Compound	Space group	Case	Theory	Remark	Result
C$_{2}$H$_{6}$* → 2 CH$_{3}$* on Ru(10$\bar{1}$5)	-	-	optB88-vdW//rev-vdW-DF2	the same calculation in rev-vdW-DF2 missed its lab check	forward activation barrier from the adsorbed reactant 1.52 eV; apparent activation energy relative to the gas-phase reactant 1.03 eV
beta-Si3N4	P63/m	N on Si's site, net spin 0 μB at charge -1 and 1 μB at charge -2	DFT-HSE06	-	generalised configuration coordinate offset ΔQ between the -1 and -2 charge states 1.20 amu^½ Å; max. atomic displacement, -1/-2 0.23 Å
OH⁻ attack on the germanium model cluster GeH(GeH$_{3}$)(OH)-H in water with cleavage of the Ge–H bond	-	3 further explicit waters, etchant at 1 mol/L, associative path	LC-ωPBE-D3(BJ)/SMD//B3LYP-D4	this method missed its lab check	ΔG of the product complex vs. separated reactants (25 °C) 7.5 kJ/mol
underdense amorphous InGaZnO$_{4}$ of density 4.75 g/cm³	-	Zn atom (bonded to 4 O at 1.90 to 2.16 Å) (the higher in coupling of 2 such), defect-free, quenched sample 1	DFT-r2SCAN	such values missed their lab check; a learned potential made the glass	C_Q(⁶⁷Zn) 27.7 MHz; EFG asymmetry parameter η 0.62
amorphous indium zinc oxide with an atomic In:Zn ratio of 1:1	-	In atom (bonded to 5 O; 3.63 Å from the defect) at an O vacancy holding one H (charge -1; as H on metal; the missing O was bonded to 4 In; nearest metals In at 1.9 Å, In at 2.1 Å, In at 2.3 Å, In at 2.6 Å and Zn at 3.1 Å)	DFT-r2SCAN	not checked against measurements; a learned potential made the glass; it may ionize in a larger cell; metals trap two of the electrons, and in HSE06 such forms are almost never as stable as charge +1; without the cell's charged background, about 0.2 eV higher per unit of positive charge; with the core hole its sign may differ	initial-state In 1s binding energy relative to the average for indium in the defect-free film 0.15 eV; initial-state ΔBE(In 1s) vs. the same atom without the defect -0.09 eV
gaseous W(iPr)F4	-	name: tetrafluoro(isopropyl)tungsten	ωB97M-V//ωB97X-D3(BJ)	not checked against measurements	electron affinity (adiabatic) 1.96 eV
freestanding (011)-oriented HfO$_{2}$ thin film 5 cation layers thick, cut from the ferroelectric orthorhombic Pca2_1 phase	-	polar axis c, bare	HSE06 on r2SCAN+rVV10 geometries	this method missed its lab check; the k-mesh can miss a band edge	bulk-referenced IP on the positive side of the polarization 6.26 eV; depth of the bulk valence band maximum below the vacuum level of the negative polar face 7.91 eV
dihafnium silicide	#140	carbon incorporated on the silicon sublattice ($\mathrm{C_{Si}}$)	r2SCAN + defect scattering theory	not checked against measurements	Δρ$_{0}$,avg/c in the dilute limit 6.96 μΩ cm per at.%; Δρ$_{0}$,a/c in the dilute limit 7.95 μΩ cm per at.%; c-axis residual resistivity per atomic percent in the dilute limit 4.99 μΩ cm per at.%